Simulation summary

crystal  symmetry  case  functional  remark  result  observed
PbNd2Si2Se8  Cc  -  r²SCAN, of the electrons alone, at long wavelengths  -  birefringence magnitude 0.077; index of refraction 2.686  -
Mn2S4Tl  #10  -  r²SCAN+U  -  E_f -0.62 eV per atom  -
Mn7F16  C2/m  -  DFT (r2SCAN)  -  V/N 13.1 A^3/atom  -
AgCa2Pt2  #71  -  r²SCAN, intrinsic part, bands filled at 300 K  -  r2SCAN spin Hall conductivity with spin polarization parallel to the spin current 326 ħ/e S/cm; r2SCAN SHC 216 ħ/e S/cm  -
GePbSe2 (111)  #6  -  r²SCAN+rVV10  -  surface energy σ 0.34 J m⁻²  -
Ti3N  R-3c  -  DFT (r2SCAN)  -  spectral bandwidth of optical hyperbolicity 0.00 eV; C* 6; CIE 1976 lightness (L*) 78.1; CIELAB a* -3; CIELAB yellow-blue coordinate b* 5; minimum ħω_p over polarizations 2.40 eV  -
Cr3AlC2  P63/mmc  -  DFT (r2SCAN)  -  largest local moment 1.80 μB; magnetisation μ0M 0.42 T; magnitude of the spin polarisation P at the Fermi energy 8 %; energetic preference for ferromagnetism over the lowest-lying alternative ordering -30 meV per magnetic atom  -
Bi3O2Sr7  #139  -  r²SCAN+rVV10  -  V/N 29.6 A^3/atom  -
SmScSi  I4/mmm  -  DFT (r2SCAN)  4f moments left out  net magnetic moment μ 0.32 Bohr magnetons per atom  -
Hf3Si4Zr2 (100)  #14  -  DFT (r2SCAN)  -  workfunction 4.92 eV  -
CaO2Zn  #33  -  DFT (r2SCAN)  -  phonon thermal conductivity κph in the direction where it is highest, from the Boltzmann equation with r2SCAN at 300 K 7.66 W m-1 K-1  -
As2SSc3  #12  -  r²SCAN+rVV10  -  density 4.52 g/cm³; E_hull (compound itself excluded from the hull) -3 meV atom⁻¹; cohesive energy 5.46 eV per atom; N(EF) 0.28 per eV per atom  -
anti-Ruddlesden–Popper As2Ba4O  -  -  DFT (r2SCAN)  -  shear modulus 24 GPa; elastic modulus (E) 60 GPa  -
ordered InTe0.5Se0.5  #160  -  r²SCAN+rVV10  -  net magnetic moment μ 0.00 Bohr magnetons per atom  -
Bi5Ir2O12  #12  -  Meep, on r²SCAN  -  wire-grid extinction ratio (ER) at λ = 193 nm 33.2 dB; wire grid polarizer transmission (193 nm) 26 %  -
O10Sn4Ti  #2  -  r²SCAN+rVV10  -  V/N 11.7 A^3/atom  -
Ca3IrO6  #14  -  DFT (r2SCAN)  -  largest local moment 1.18 μB; magnetisation μ0M 0.00 T; energetic preference for ferromagnetism over the lowest-lying alternative ordering -34 meV per magnetic atom  -
Cu2ZnSnS4  I-4  temperature: 300  hybrid DFT (HSE06)  -  κL along the highest-κL direction (BTE, HSE06, 300 K) 9.04 W m-1 K-1; directionally averaged lattice thermal conductivity κL of the isotopically pure crystal at 300 K from the HSE06 phonon BTE 8.65 W m-1 K-1; four-phonon scattering fraction for heat-carrying phonons at 300 K (BTE, HSE06) 17.4 %; phonon mean-free-path at a normalised accumulated thermal conductivity of 0.5 at 300 K (Peierls–Boltzmann equation, HSE06) 257.1 nm; κph(300 K) along a from HSE06 Boltzmann transport calculations 8.35 W m-1 K-1; lattice thermal conductivity along the b axis at 300 K from the Boltzmann transport equation with HSE06 8.35 W m-1 K-1  thermal conductivity = 4.72 W/(m K) (300 K)
Er2NiSn6  #65  -  r²SCAN with the coupling to phonons  -  electronic specific heat coefficient γ calculated with r2SCAN 8.50 mJ/(mol K²)  -
CdSiAsP  I212121  -  DFT (r2SCAN)  -  calculated energy band gap 1.49 eV  -
TiV3  Fm-3m  -  DFT (r2SCAN)  -  density 5.59 g/cm³; E_hull (compound itself excluded from the hull) 22 meV atom⁻¹; cohesive energy 4.67 eV per atom; N(EF) 1.18 per eV per atom  -
ilmenite-type magnesium metastannate  #148  -  r²SCANh, of the electrons alone, at long wavelengths  -  birefringence magnitude 0.084; index of refraction 1.853  -
Ag2O7V2  #2  -  r²SCAN+U  -  bulk modulus 55 GPa  -
orpiment (arsenic(III) sulfide)  -  -  a photodiode's simulation (drift-diffusion, with HSE06's gap and AMSET on r²SCAN's bands)  -  photodiode cut-off frequency 1.58 GHz; bandwidth-efficiency product 1.58 GHz; saturation current density J_sat 101.2 A/cm²; quantum efficiency at a wavelength of 355 nm 100 %  -